Computed values

* CdZn2Al2O6 in R3m: r2SCAN meta-GGA (remark: doubtful: it includes the strain energy of another functional's geometry) formation enthalpy -2.22 eV/atom
* Cl$_6$Rb$_2$WZr in P$\bar{3}$m1, #164: DFT (PBEsol) formation enthalpy -1.37 eV/atom
* CuIr in P6$_3$/mmc, #194: r2SCAN meta-GGA (remark: doubtful: it includes the strain energy of another functional's geometry) formation enthalpy 0.11 eV/atom
* Ga$_3$N$_2$P in P3m1, #156: RPBE formation enthalpy -0.21 eV/atom
* Au$_7$GeSi in P3m1, #156: r2SCAN+rVV10 (remark: doubtful: it includes the strain energy of another functional's geometry) formation enthalpy 0.16 eV/atom
* AgNaSe in P4/nmm, #129: rev-vdW-DF2 formation enthalpy -0.52 eV/atom
* Al$_4$Ni$_3$ in C2/m, #12: r2SCAN meta-GGA (remark: doubtful: it includes the strain energy of another functional's geometry) formation enthalpy -0.52 eV/atom
* ReSTe in P6$_3$mc, #186: DFT-LDA formation enthalpy -0.13 eV/atom
* C$_3$HfN$_3$Ti$_5$ in Cm, #8: vdW-DF-cx (remark: doubtful: it includes the strain energy of another functional's geometry) formation enthalpy -1.62 eV/atom
* CSiSnV in R3m, #160: rev-vdW-DF2 formation enthalpy 0.47 eV/atom
* CoPdSi$_2$ in P2$_1$/m, #11: DFT (PBE) formation enthalpy -0.54 eV/atom
* Al$_2$Ge$_2$LaRb in Pmm2, #25: r2SCAN meta-GGA (remark: doubtful: it includes the strain energy of another functional's geometry) formation enthalpy -0.35 eV/atom
* K5AgS3 in P-62m: PET-OMat-S (machine-learned potential) formation enthalpy -0.82 eV/atom
* normal spinel In$_2$MgS$_4$: DFT (PBEsol) formation enthalpy -0.87 eV/atom
* InBN2 in Amm2: MACE-MPA-0 (machine-learned potential) (remark: doubtful: it includes the strain energy of another functional's geometry) formation enthalpy 0.07 eV/atom
* CdHgS$_5$Zn$_3$ in R3m, #160: SevenNet-l3i5+D3(BJ) (machine-learned potential) formation enthalpy -0.67 eV/atom
* InN$_4$Sc$_2$Y in Cccm, #66: PET-MAD-S 1.6+D3(BJ) (machine-learned potential) formation enthalpy -1.64 eV/atom
* FeMnTa$_2$ in P4/mmm, #123: DFT (PBE) formation enthalpy -0.21 eV/atom
* Se$_3$TeW$_2$ in P3m1, #156: DFT (PBE) (remark: doubtful: it includes the strain energy of another functional's geometry) formation enthalpy -0.36 eV/atom
* SSeTi, two-dimensional crystal: SevenNet-l3i5 (machine-learned potential) formation enthalpy -1.22 eV/atom
* ZnBeSeTe in P3m1: MACE-MPA-0 (machine-learned potential) formation enthalpy -0.58 eV/atom
* Ca$_6$O$_2$PbSn in Fm$\bar{3}$m, #225: r2SCAN meta-GGA (remark: doubtful: it includes the strain energy of another functional's geometry) formation enthalpy -1.77 eV/atom
* GeNi$_2$Si in Pmn2$_1$, #31: SevenNet-0 (machine-learned potential) formation enthalpy -0.40 eV/atom
* N$_7$Sc$_4$Y$_3$ in R$\bar{3}$m, #166, R$\bar{3}$m ordering, 29% unlike pairs: DFT-LDA (remark: doubtful: it includes the strain energy of another functional's geometry) formation enthalpy -2.40 eV/atom